Simulation summary

Compound, Symmetry, System, Method, Remark, Result
low-density amorphous InGaZnO4 (5.53 g/cm³), -, "O vacancy holding two H (charge +1; as two H on metals; the missing O was bonded to 1 Ga and 2 Zn; nearest metals Zn at 1.8 Å, Ga at 2.2 Å, Zn at 2.5 Å, Zn at 3.3 Å and Ga at 3.7 Å)", LAK on r2SCAN geometries, not checked against measurements; a learned potential made the glass; the structure isn't a minimum in HSE06; this form is never the stable one in HSE06, "standard deviation of the whole ESR pattern from In, Ga and H hyperfine splittings 9.9 mT; standard deviation of the whole ESR pattern from In, Ga and H hyperfine splittings (without the nucleus that adds most) 6.4 mT; participation ratio of the spin (as a share of a cell of about 170 atoms) 0.076"
rearranged bare monoclinic HfO2(001) after adsorption of 11.4 HF/nm², -, surface area of 1.05 nm² per cell, r2SCAN+rVV10, "a rebuilt layer, which a real surface needn't reach", mean Bader charge before the modification (surface Hf bonded to 2 F of the added atoms) 2.66 e; mean Bader charge after the modification (surface Hf bonded to 2 F of the added atoms) 2.79 e; mean length of the intact back bonds to O before the modification (surface Hf bonded to 2 F of the added atoms) 2.116 Å; mean length of the intact back bonds to O after the modification (surface Hf bonded to 2 F of the added atoms) 2.184 Å
the gas-phase reaction Hf(NMe2)4(CO) → Hf(NMe2)4 + CO, -, -, ωB97M-V//PBE0-D3(BJ), not checked against measurements, bond dissociation enthalpy at 298 K 9.4 kJ/mol; Gibbs energy of reaction at 298 K and 1 bar -36 kJ/mol; Gibbs energy of reaction at 500 K and 1 bar -67 kJ/mol; Gibbs energy of reaction at 700 K and 1 bar -98 kJ/mol
amorphous Al2O3 film surface with an areal OH density of 7.2/nm², -, "reaction C2F3O2* + H* → CF3COOH at a full inhibitor layer of CF3COOH (bound by CF3COOH + OH* → C2O2F3* + H2O; 3.6 per nm²), A = 1.11 nm² per cell", transition-state theory on ωB97M-V//r2SCAN+rVV10, r2SCAN+rVV10 missed its lab check on layers' densities and losses; one patch of a glass that a learned potential made; the loss may only thin the layer; the slab has a lower form, "log10 of the net rate per site in s⁻¹, ignoring competing reactions (150 °C) -0.4; log10 of the net rate per site in s⁻¹, ignoring competing reactions (250 °C) 3.1; log10 of the net rate per site in s⁻¹, ignoring competing reactions (350 °C) 5.5; log10 of the net rate per site in s⁻¹, ignoring competing reactions (450 °C) 7.0"
"hydroxylated α-cristobalite SiO2(101) (single silanols, 4.9 OH/nm²)", -, "C atom (in a molecule with no bond to the surface; bonded to 3 H and N; one of 3 alike) of intact adsorbed NMe3, at a coverage of 0.61/nm²", r2SCAN on r2SCAN+rVV10 geometries, -, "Bader charge of C (ground state) 0.44 e; Bader charge of C (with the core hole, counting its charge) -0.77 e; adsorbate's gain of Bader electrons with the core hole (which overstates the charge transfer) 0.06; range of the initial-state C 1s shifts over the like atoms (highest less lowest) 0.23 eV"
ordered Hf0.5Zr0.5O2, Pc, "Ti substituting for Hf (Ti_Hf), polar orthorhombic phase, Hf and Zr in alternate (001) planes, charge +2, spin 1, about C1 symmetry, nucleus: O with 2 Zr at 2.02 to 2.26 Å and 1 Hf at 2.12 Å, 2.68 Å from the atom with the most spin", HSE06, "a lower, rearranged state exists", principal ¹⁷O hyperfine value (smallest in size) 0.72 MHz; principal ¹⁷O hyperfine value (middle in size) -0.78 MHz; principal ¹⁷O hyperfine value (largest in size) -12.8 MHz; core-polarization part of the isotropic ¹⁷O hyperfine coupling 4.01 MHz
the reaction Ru(Me-amd)(CO)* → Ru(Me-amd)* + CO* on Ru(10-15), -, "Me-amd: N,N'-dimethylacetamidinate", harmonic transition-state theory on optB88-vdW//rev-vdW-DF2, the same calculation in rev-vdW-DF2 missed its lab check on barriers, "log10 of the forward rate constant in s⁻¹ (200 °C) 11.9; log10 of the forward rate constant in s⁻¹ (300 °C) 12.1; log10 of the forward rate constant in s⁻¹ (400 °C) 12.2; log10 of the backward rate constant in s⁻¹ (300 °C, per site at unit coverages) 11.7"
β-Si3N4, -, "Nb substituting for Si (Nb_Si), net charge +1 per defect, number density 1 x 10^20/cm^3, scattering by free charge carriers excluded", r2SCAN + T-matrix and Boltzmann transport, this method missed its lab check on dopants that give free carriers; this method makes the pure crystal's conductivity far too high, mean phonon-defect scattering rate from the mass change alone (2 THz) 0.83 ns⁻¹; mean phonon-defect scattering rate from the mass change alone (3 THz) 7.3 ns⁻¹; mean phonon-defect scattering rate from the mass change alone (4 THz) 25 ns⁻¹; mean phonon-defect scattering rate from the mass change alone (6 THz) 160 ns⁻¹; mean phonon-defect scattering rate from the mass change alone (8 THz) 89 ns⁻¹; mean phonon-defect scattering rate from the mass change alone (12 THz) 60 ns⁻¹
"NiSi(010) (clean surface, Pnma indexing, b = shortest axis)", -, "surface Ni atom (bonded to 5 Si, and to C and Al of the adsorbate; 0.2 Å above the adsorbate-free surface's top heavy atom) beside intact adsorbed AlMe3, at a coverage of 0.89/nm²", r2SCAN ΔSCF on r2SCAN+rVV10 geometries, "its lab check passed, but had no case like this; the thin slab distorts; the surface is metastable, as it has a lower form; its calibration, in a metal, may not carry over; at best metastable, as a reacted form is lower", "core-level Ni 2p3/2 binding energy (from the Fermi level, calibrated to one measured line) 853.00 eV"
gas-phase dissociative ionization e⁻ + SiH3(nPr) → SiH2(nPr)⁺ + H + 2 e⁻, -, -, r2SCAN-D4//ωB97X-D3(BJ), not checked against measurements, thermochemical threshold energy at 0 K 10.78 eV
amorphous W2N, -, "without spin, neighbours within 0.45 Å of the summed covalent radii", r²SCAN, a learned potential made the glass, mean number of W neighbours of N 4.72; mean number of N neighbours of W 2.36; mean number of W neighbours of W 11.12
Si dangling bond back-bonded to two Si and one O near the interface of the HfO2/SiO2/Si(001) stack, -, "0.6 Å into the Si from interface 1, the upper (001) face of Si against SiO2, total charge 0, reaction: Si-H → bare Si + H on a nearby anion", RPBE + transition-state theory with a kT/h prefactor, one path at one site in one model; the same calculation in HSE06 missed its lab check, log10 of the zero-point-corrected forward rate per second (at 125 °C) -26.5; log10 of the zero-point-corrected forward rate per second (at 400 °C) -10.2
β-Ga2O3, C2/m, "interstitial H, charge +1, no free-carrier scattering, 1e20 defects/cm³", PBEsol (partly with r2SCAN force constants) + T-matrix and Boltzmann transport, "the same calculation in r2SCAN missed its lab check on dopants that give free carriers; the defect's scattering is probably a little low; rough, as an atom is too loosely held to be harmonic", mean phonon-defect scattering rate (1.5 THz) 1.5 ns⁻¹; mean phonon-defect scattering rate (2 THz) 48 ns⁻¹; mean phonon-defect scattering rate (3 THz) 19 ns⁻¹; mean phonon-defect scattering rate (4 THz) 35 ns⁻¹; mean phonon-defect scattering rate (6 THz) 54 ns⁻¹
clean RuAl(110) slab, -, "surface Al atom (bonded to 6 Ru and 3 Al, and to S of the adsorbate; 0.2 Å below the adsorbate-free surface's top heavy atom) beside intact adsorbed thiophene, at a coverage of 1.00/nm²", RPBE ΔSCF on r2SCAN+rVV10 geometries, "its lab check passed, but had no case like this; at best metastable, as a reacted form is lower", core-level Al 2p3/2 binding-energy shift (relative to the substrate's own line) 0.60 eV
conversion of adsorbed CH3OH and adsorbed oxygen into adsorbed CH3O and adsorbed OH on Mo(111), -, -, harmonic transition-state theory on rev-vdW-DF2, this method missed its lab check on barriers, "log10 of the backward rate constant in s⁻¹ (300 °C, per site at unit coverages) 8.7"
hafnon (HfSiO4), -, "O-site vacancy (V_O), charge -3, spin 1/2, about Cs symmetry, nucleus: Hf with 7 O at 2.09 to 2.38 Å and 1 Hf at 3.06 Å, 3.06 Å from the atom with the most spin", DD-PBE0 on HSE06 geometries, "hardly checked against measurements for such a metal; the state is in doubt; the orbital term is left out, and may be large; the isotropic part lacks core polarization", isotropic ¹⁷⁷Hf hyperfine coupling a -21.6 MHz; axial ¹⁷⁷Hf hyperfine coupling b (A∥ = a + 2b) -2.02 MHz
(111) surface of silicon with one F atop every top-layer Si atom, -, "etch step (*Si)3Si• + SF4(g) → (*Si)3SiF + SF3(g) (the dangling bond taking F from SF4), surface area of 1.15 nm² per cell", HSE06-D3(BJ)//r2SCAN+rVV10, not checked against measurements, "adsorption energy before reaction (negative if bound) -0.30 eV; reaction energy (from the separated reactants to the separated products) -1.53 eV; reaction energy (from the separated reactants to the adsorbed products, before desorption) -1.70 eV; desorption energy of the gaseous product 0.16 eV"
gas-phase DEA reaction MoHF3 + e⁻ → MoHF2 + F⁻, -, -, ωB97M-V//ωB97X-D3(BJ), not checked against measurements, thermochemical threshold energy at 0 K 1.84 eV
"h-BN-like AlN with 25% Sc substitution on the cation sublattice, layers constrained to be planar", -, "epitaxial constraint: wurtzite-phase (0001), biaxial strain +1%, single quasirandom configuration, Al36Sc12N48", HSE06 on r2SCAN+rVV10 geometries, this method missed its lab check, computed band gap (counting any defect levels) 2.82 eV